## gas-phase reaction BH2I → BI + H2
PBE0-D3(BJ) results
remark: the same calculation in ωB97M-V missed its lab check on main-group barriers
enthalpy of activation at 298 K for a single step: 352.7 kJ/mol
transition-state entropy relative to reactants at 298 K and 1 bar, one step: 8 J/(mol K)

## CN on CsCl-structured RuSi(110), mixed Ru/Si termination
RPBE//rev-vdW-DF2 results
remark: the same calculation in rev-vdW-DF2 missed its lab check
formation energy referenced to gas-phase CH$_4$, NH$_3$ and H$_2$: 3.10 eV

## Mo(PF2)(PF3)2 adsorbed on Mo(110)
rev-vdW-DF2 results
net QTAIM charge on the adsorbate: -1.06 e
ΔWF on adsorption, 1.75 nm² per adsorbate: 0.46 eV
highest-frequency harmonic mode of the adsorbate: 803 1/cm

## gas-phase dissociative attachment (e + SiH$_3$(NC$_4$H$_8$) → NC$_4$H$_8$ + SiH$_3$⁻), ligand: pyrrolidino
r2SCAN-D4//ωB97X-D3(BJ) results
remark: not checked against measurements
0 K thermochemical limit for the reaction: 2.12 eV

## HF on clean TiC(100), undissociated, 0.82 molecules/nm²
vdW-DF2 results
remark: at best metastable, as a reacted form is lower in r2SCAN+rVV10
shortest adsorbate–surface F–Ti distance: 2.51 Å

## 180° domain wall of (010) orientation in Hf$_{0.5}$Zr$_{0.5}$O$_2$ in its polar orthorhombic Pca2_1 structure, with the tetragonal pattern kept and the polar layers in register, cations ordered in planes that alternate along c
r2SCAN+rVV10 results
remark: not checked against measurements
domain wall energy density: 368.6 mJ/m²
barrier for the whole domain wall to move one step, with oxygen crossing the cation plane: 547.0 mJ/m²
change in polarization across the wall, with oxygen crossing the cation plane: 134.4 μC/cm²
interfacial expansion normal to the DW: 9 pm

## hydrogen-terminated silicon (111) with one Si-H bond per top-layer atom, etch step (*Si)3Si• + Cl2(g) → (*Si)3SiCl + Cl(g) (the dangling bond taking Cl from Cl2), in-plane cell area of 1.15 nm²
r2SCAN+rVV10 results
remark: this method missed its lab check on barriers; no saddle was found; other bonds change too; semilocal DFT tends to lower or remove radicals' barriers; the barrier from the intact adsorbed state is unknown
ΔE$_{overall}$ (maximum of later-state minus earlier-state energy, incl. desorption): 1.54 eV

## monoclinic indium gallium zinc oxide (InGaZnO$_4$) (P2/m), In monovacancy adjacent to H at an interstitial site, Ga and Zn ordered in rows, charge -2, on the In site with 6 O at 2.15 to 2.21 Å, atom: O with 1 Zn at 1.89 Å and 2 In at 2.06 Å, 2.4 Å from the defect
DFT-r2SCAN results
ground-state Bader charge of O: -1.26 e
change in O Bader charge relative to the perfect crystal: 0.02 e

## Li–Xe pair (neutral atoms, isolated), lowest electronic state obtained, classical binary collision, repulsive part of the potential only, energy in the centre-of-mass frame
scalar-relativistic MP2 results
remark: not checked against measurements
σ$_m$ at 100 eV: 2.52 Å²
σ$_m$ at 300 eV: 1.27 Å²
σ$_m$ at 1000 eV: 0.523 Å²
σ$_m$ at 3000 eV: 0.206 Å²

## isolated neutral Mn–Mn atom pair, head-on impact, CM-frame energies, lowest electronic state obtained
scalar-relativistic PBE0 results
remark: not checked against measurements
minimum interatomic separation R$_{min}$ in a collision at 1000 eV: 0.510 Å
minimum interatomic separation R$_{min}$ in a collision at 3000 eV: 0.350 Å

## pseudomorphic Nb film on the bare MgO(100) surface, 3 atomic layers
r2SCAN+rVV10 results
electron work function: 4.37 eV
shortest interfacial bond length to substrate O: 2.32 Å
atoms-in-molecules (AIM) charge per atom of the first layer: -0.05 e
magnitude of the Hirshfeld spin moment per top-layer atom: 0.00 μB
ε$_d$ − E$_F$ (top layer): 0.78 eV

## atomic F adsorbed on Ru(0001) precovered with 11.8 O per nm², 1.02 nm² cell
rev-vdW-DF2 results
shortest F-Ru distance (adsorbate F, surface Ru): 1.93 Å

## Al(CH3CH(CH2)CH3)2I adsorbed on Al-terminated θ-CuAl2(001)
rev-vdW-DF2 results
remark: this method missed its lab check on binding energies
harmonic free energy of adsorption at 10 Pa and 200 °C: -0.28 eV
harmonic free energy of adsorption at 10 Pa and 300 °C: 0.01 eV
harmonic free energy of adsorption at 10 Pa and 400 °C: 0.30 eV

## Si$_{36}$F$_8$O$_{68}$ model of FSG (SiOF) containing 7 atom % F, reaction Si-O + HCl → Si-Cl + H-O of one molecule with one Si-O bond, scission of a representative 1.6 Å bond, with 3 O and 1 F around the attacked silicon and 2 Si subtending 136° at the leaving oxygen
transition-state theory on r2SCAN+rVV10 results
remark: not checked against measurements; the glass is a bond-switching model; the highest of 2 saddles; no tunnelling or back reaction
base-10 logarithm of the ZPE-inclusive rate prefactor in s⁻¹ at 900 °C: 12.6

## Cl atom adsorbed on the surface of a freestanding 1T-ZrSe$_2$ monolayer
r2SCAN+rVV10+SOC results
remark: such values missed their lab check
(+1/-1) charge transition level above the VBM: -0.04 eV
(+1/-1) charge transition level below the CBM: 0.73 eV
(+1/-1) transition level referenced to vacuum: -5.88 eV

## the gas-phase dissociation AlH2(SH)⁺ → AlH2 + SH⁺
ωB97M-V//ωB97X-D3(BJ) results
remark: not checked against measurements
energy of dissociation at 0 K: 4.86 eV